Computed values

monoclinic zirconium oxide, Y atom occupying a Zr lattice site, charge +1, spin 1, about C1 symmetry, nucleus: O with 2 Zr at 2.17 to 2.20 Å and 1 Y at 2.37 Å, with the most spin | r2SCAN on HSE06 geometries (remark: a lower, rearranged state exists; in a test radical the isotropic part was over 25% off the all-electron value) | isotropic hyperfine parameter a for ¹⁷O: -41.5 MHz | electron–nuclear dipolar coupling constant T for ¹⁷O (A∥ = A_iso + 2T): -53.7 MHz
monoclinic hafnium dioxide, Sc atom occupying a Hf lattice site paired with a Cu interstitial, charge -1, spin 1/2, about C1 symmetry, nucleus: O with 4 Hf at 2.09 to 2.30 Å and 1 Cu at 2.27 Å, 2.27 Å from the atom with the most spin | PBEsol on HSE06 geometries (remark: this charge is never the stable one) | isotropic hyperfine parameter a for ¹⁷O: -45.6 MHz | electron–nuclear dipolar coupling constant T for ¹⁷O (A∥ = A_iso + 2T): -10.4 MHz | ¹⁷O quadrupole coupling constant: 1.17 MHz | spin density integrated over the atom's Voronoi cell: 0.078 electrons